First-principles data

Q: What does RPBE give for B diffusion along the coincidence interface of Cu(111) with bcc Ta(110) (matched at 14:10 surface cells, rotated by 10.2°, Ta strained by 3.1% and -2.7%) (remark: the same calculation in r2SCAN missed its lab check; an idealized interface)?
A: The sum of migration energy along [-101] and any defect formation energy is 1.29 eV, the sum of migration energy along [1-21] and any defect formation energy is 1.29 eV, the minimum activation energy over directions, referenced to bulk diffusion is 0.41 eV and the effective boundary activation energy with segregation, Q_gb + E_seg, minus the bulk activation energy (lowest-Q direction) is -1.39 eV.

Q: What does DFT (PBEsol) give for Mo diffusion in bulk hcp Ru (remark: the same calculation in r2SCAN missed its lab check)?
A: The activation enthalpy of diffusion, including any defect formation enthalpy is 5.55 eV.

Task: estimate the DFT (r2SCAN) result for O diffusion along the coincidence interface of Ir(111) with N-terminated WC-type TaN(0001) (matched at 16:13 surface cells, rotated by 13.9°, TaN strained by 2.7% and 2.7%) (remark: this method missed its lab check; an idealized interface; metastable, as the host can rebuild around the defect; some host atoms leave their sites in the lowest form).
Answer: sum of migration energy along [-101] and any defect formation energy 1.67 eV, sum of migration energy along [1-21] and any defect formation energy 1.67 eV, minimum activation energy over directions, referenced to bulk diffusion -1.19 eV and effective boundary activation energy with segregation, Q_gb + E_seg, minus the bulk activation energy (lowest-Q direction) -3.46 eV

Task: estimate the RPBE result for O diffusion along the Σ11 (332)[1-10] symmetric tilt grain boundary in bcc Mo (remark: the same calculation in r2SCAN missed its lab check).
Answer: sum of migration energy along [1-10] and any defect formation energy 1.80 eV and sum of migration energy along [11-3] and any defect formation energy 1.19 eV

Q: What does RPBE give for B migration along the Σ5 (210)[001] symmetric tilt grain boundary in fcc Cu (remark: the same calculation in r2SCAN missed its lab check; may depend on the cell's width)?
A: The sum of migration energy along [1-20] and any defect formation energy is 1.20 eV, the minimum activation energy over directions, referenced to bulk diffusion is -0.05 eV and the effective boundary activation energy with segregation, Q_gb + E_seg, minus the bulk activation energy (lowest-Q direction) is -1.30 eV.

Task: estimate the DFT (r2SCAN) result for O migration along the Σ5 (310)[001] symmetric tilt grain boundary in fcc Au (remark: this method missed its lab check).
Answer: sum of migration energy along [001] and any defect formation energy 0.32 eV, sum of migration energy along [1-30] and any defect formation energy 0.58 eV, minimum activation energy over directions, referenced to bulk diffusion -0.25 eV and effective boundary activation energy with segregation, Q_gb + E_seg, minus the bulk activation energy (lowest-Q direction) -0.83 eV

Q: What does DFT (PBEsol) give for nitrogen diffusion along the Σ=5 (001) twist boundary of face-centred cubic Ir (remark: the same calculation in r2SCAN missed its lab check)?
A: The sum of migration energy along [310] and any defect formation energy is 1.76 eV, the sum of migration energy along [-130] and any defect formation energy is 1.76 eV, the minimum activation energy over directions, referenced to bulk diffusion is -0.35 eV and the effective boundary activation energy with segregation, Q_gb + E_seg, minus the bulk activation energy (lowest-Q direction) is -2.04 eV.

Task: estimate the DFT (PBEsol) result for Zr transport along the coincidence interface of Cu(111) with TaN(0001) of WC type, N-terminated (4:3 coincidence cell, rotation angle 30°, TaN strained by -0.6% and -0.6%) (remark: the same calculation in r2SCAN missed its lab check; an idealized interface; may depend on the cell's width).
Answer: sum of migration energy along [-101] and any defect formation energy 1.53 eV, sum of migration energy along [1-21] and any defect formation energy 1.53 eV, minimum activation energy over directions, referenced to bulk diffusion -0.15 eV and effective boundary activation energy with segregation, Q_gb + E_seg, minus the bulk activation energy (lowest-Q direction) -3.15 eV

Task: estimate the RPBE result for diffusion of In along the Rh(111)–α-Al2O3(0001) coincidence boundary, Al2O3 being Al-terminated (3:1 coincidence cell, rotation angle 30°, Al2O3 strained by -2.2% and -2.2%) (remark: the same calculation in r2SCAN missed its lab check; an idealized interface; the cell's two interfaces act on each other across the thin layer).
Answer: sum of migration energy along [-101] and any defect formation energy 1.65 eV, sum of migration energy along [1-21] and any defect formation energy 1.65 eV, minimum activation energy over directions, referenced to bulk diffusion -1.52 eV and effective boundary activation energy with segregation, Q_gb + E_seg, minus the bulk activation energy (lowest-Q direction) -1.97 eV

Task: estimate the RPBE result for Ca migration along the Σ5 (310)[001] symmetric tilt grain boundary in fcc Rh (remark: the same calculation in r2SCAN missed its lab check).
Answer: sum of migration energy along [001] and any defect formation energy 2.65 eV, sum of migration energy along [1-30] and any defect formation energy 2.95 eV, minimum activation energy over directions, referenced to bulk diffusion -0.25 eV and effective boundary activation energy with segregation, Q_gb + E_seg, minus the bulk activation energy (lowest-Q direction) -1.95 eV

Q: What does DFT (r2SCAN) give for W self-diffusion along the Σ5 (001) twist grain boundary in bcc W (remark: this method missed its lab check)?
A: The sum of migration energy along [310] and any defect formation energy is 2.39 eV, the sum of migration energy along [-130] and any defect formation energy is 2.39 eV and the minimum activation energy over directions, referenced to bulk diffusion is -3.10 eV.

Q: What does RPBE give for B diffusion along the coincidence interface of W(001) with TiN(001) (8:9 coincidence cell, rotation angle 45°, TiN strained by -0.2% and -0.2%) (remark: the same calculation in r2SCAN missed its lab check; an idealized interface)?
A: The sum of migration energy along [010] and any defect formation energy is 2.97 eV, the sum of migration energy along [-100] and any defect formation energy is 2.97 eV, the minimum activation energy over directions, referenced to bulk diffusion is 1.40 eV and the effective boundary activation energy with segregation, Q_gb + E_seg, minus the bulk activation energy (lowest-Q direction) is -2.40 eV.

Q: What does RPBE give for diffusion of H along the Mo(110)–Ru(0001) coincidence boundary (CSL-type match of 15:16 surface cells, in-plane rotation 24.7°, Ru strain 3% and 0.9%) (remark: the same calculation in r2SCAN missed its lab check; an idealized interface)?
A: The sum of migration energy along [-111] and any defect formation energy is 0.46 eV, the sum of migration energy along [1-12] and any defect formation energy is 0.46 eV, the minimum activation energy over directions, referenced to bulk diffusion is 0.30 eV and the effective boundary activation energy with segregation, Q_gb + E_seg, minus the bulk activation energy (lowest-Q direction) is -0.17 eV.

Task: estimate the DFT (PBEsol) result for Hf interface diffusion at the Rh(111) ∥ α-quartz SiO2(0001) CSL interface (O-terminated) (13:4 coincidence cell, rotation angle 13.9°, SiO2 strained by -1.5% and -1.5%) (remark: the same calculation in r2SCAN missed its lab check; an idealized interface; metastable, as the host can rebuild around the defect).
Answer: sum of migration energy along [-101] and any defect formation energy 2.33 eV, sum of migration energy along [1-21] and any defect formation energy 2.33 eV, minimum activation energy over directions, referenced to bulk diffusion -1.54 eV and effective boundary activation energy with segregation, Q_gb + E_seg, minus the bulk activation energy (lowest-Q direction) -3.94 eV